DFT results

Calculations on amorphous Ta76Mo19Ni5 (at.%) with r2SCAN meta-GGA (remark: a learned potential made the glass) yield a density of 14.86 g/cm³, a mean coordination of 12.8, a mean bond length of 2.961 Å and a formation energy of 0.135 eV/atom.
With r²SCAN with HSE06's shift, we obtain for amorphous Hf0.84Al0.16O1.06N0.57 (remark: a learned potential made the glass) a calculated Tauc gap of 3.54 eV and a refractive index at 633 nm of 2.320.
With r²SCAN+rVV10, we obtain for amorphous Sn60Zn29Mg11 oxide (remark: a learned potential made the glass) a density of 6.113 g/cm³, a Young's modulus of 121 GPa, a mean coordination of the cations of 5.35, a mean bond length of 2.047 Å and a formation energy of -1.82 eV/atom.
With r2SCAN meta-GGA, we obtain for amorphous Co72Fe14B14 (at.%) (remark: a learned potential made the glass) a density of 8.339 g/cm³, a mean coordination of 12.3, a mean bond length of 2.448 Å and a formation energy of 0.0484 eV/atom.
With r²SCAN with HSE06's shift, we obtain for amorphous Ge46Te41Se13 (at.%) (remark: a learned potential made the glass) a refractive index at 1550 nm of 4.356.
Calculations on amorphous SiO2–Al2O3–CaO (57.3 mol% SiO2, 17 mol% Al2O3, 25.7 mol% CaO) with r²SCAN with HSE06's shift (remark: a learned potential made the glass) yield a calculated Tauc gap of 6.57 eV and a refractive index at 633 nm of 1.572.
With r²SCAN with HSE06's shift, we obtain for amorphous Zn62Ga26In6Si6 oxide (remark: a learned potential made the glass) a refractive index at 633 nm of 1.952.
With r2SCAN meta-GGA, we obtain for amorphous Ga2O3–ZnO–SnO2–SiO2 (17.6 mol% Ga2O3, 34.1 mol% ZnO, 28.2 mol% SnO2, 20 mol% SiO2) (remark: a learned potential made the glass) a static dielectric constant of 11.6.
With r²SCAN+rVV10, we obtain for amorphous GeO2-TeO2 (molar ratio 12:88) (remark: a learned potential made the glass) a density of 5.465 g/cm³, a Young's modulus of 45.4 GPa, a mean coordination of the cations of 4.19, a mean bond length of 1.950 Å and a formation energy of -1.16 eV/atom.
Calculations on amorphous ZrO2–La2O3 (93 mol% ZrO2, 7 mol% La2O3) with r2SCAN meta-GGA (remark: a learned potential made the glass) yield a static dielectric constant of 25.1.
Calculations on amorphous Si0.81Al0.1B0.09O0.35N1.04 with r2SCAN meta-GGA (remark: a learned potential made the glass) yield a static dielectric constant of 7.51.
Calculations on amorphous SiO2–La2O3 (94.7 mol% SiO2, 5.3 mol% La2O3) with r²SCAN+rVV10 (remark: a learned potential made the glass) yield a density of 2.691 g/cm³, a Young's modulus of 64.9 GPa, a mean coordination of the cations of 4.17, a mean bond length of 1.735 Å and a formation energy of -3.04 eV/atom.
With r2SCAN meta-GGA, we obtain for amorphous Co46Ni33Fe10P11 (at.%) (remark: a learned potential made the glass) a density of 8.356 g/cm³, a mean coordination of 12.3, a mean bond length of 2.492 Å and a formation energy of -0.0451 eV/atom.
Calculations on amorphous Ge11Sb24Te40S25 (at.%) with r2SCAN meta-GGA (remark: a learned potential made the glass) yield a static dielectric constant of 26.4.
Calculations on amorphous Ge19Sb36Te45 (at.%) with r²SCAN+rVV10 (remark: a learned potential made the glass) yield a density of 5.773 g/cm³, a Young's modulus of 24.6 GPa, a mean coordination of 2.85, a mean bond length of 2.811 Å and a formation energy of 0.0542 eV/atom.
Calculations on amorphous In77Zn10Al8Ga5 oxide with r²SCAN+rVV10 (remark: a learned potential made the glass) yield a density of 6.448 g/cm³, a Young's modulus of 109 GPa, a mean coordination of the cations of 5.27, a mean bond length of 2.107 Å and a formation energy of -1.88 eV/atom.
Calculations on amorphous HfO2-TeO2 (molar ratio 79:21) with r2SCAN meta-GGA (remark: a learned potential made the glass) yield a static dielectric constant of 18.2.
With r2SCAN meta-GGA, we obtain for amorphous Co87Hf13 (remark: a learned potential made the glass) a density of 10.18 g/cm³, a mean bond length of 2.592 Å and a formation energy of -0.0115 eV/atom.
With r²SCAN+rVV10, we obtain for amorphous HfO2–SrO (55 mol% HfO2, 45 mol% SrO) (remark: a learned potential made the glass) a density of 7.065 g/cm³, a Young's modulus of 92.4 GPa, a mean coordination of the cations of 6.20, a mean bond length of 2.312 Å and a formation energy of -3.55 eV/atom.
Calculations on amorphous SiO2–B2O3–Al2O3–TiO2 (40.5 mol% SiO2, 15.7 mol% B2O3, 15 mol% Al2O3, 28.8 mol% TiO2) with r²SCAN+rVV10 (remark: a learned potential made the glass) yield a density of 2.537 g/cm³, a Young's modulus of 63.7 GPa, a mean coordination of the cations of 4.01, a mean bond length of 1.674 Å and a formation energy of -2.96 eV/atom.
With r2SCAN meta-GGA, we obtain for amorphous In2O3-ZnO-SnO2 (molar ratio 29:41.3:29.7) (remark: a learned potential made the glass) a static dielectric constant of 15.1.
With r²SCAN with HSE06's shift, we obtain for amorphous Al2O3–B2O3 (50 mol% Al2O3, 50 mol% B2O3) (remark: a learned potential made the glass) a calculated Tauc gap of 6.91 eV and a refractive index at 633 nm of 1.582.
Calculations on amorphous Co50Fe21Ta17Nb12 with r2SCAN meta-GGA (remark: a learned potential made the glass) yield a density of 10.54 g/cm³, a mean coordination of 12.6, a mean bond length of 2.664 Å and a formation energy of 0.0662 eV/atom.
With r2SCAN meta-GGA, we obtain for amorphous SiO2–Al2O3–ZrO2–Na2O (64.3 mol% SiO2, 9.9 mol% Al2O3, 18.7 mol% ZrO2, 7 mol% Na2O) (remark: a learned potential made the glass) a static dielectric constant of 6.92.